First-principles data

r²SCAN+rVV10 run on C₄H₇ON [P1̄] finished: elastic tensor component C44 = 10.0 GPa, elastic tensor component C55 = 14.9 GPa, elastic tensor component C66 = 6.0 GPa, elastic tensor component C14 = 1.8 GPa, elastic tensor component C15 = -5.8 GPa, elastic tensor component C16 = -2.1 GPa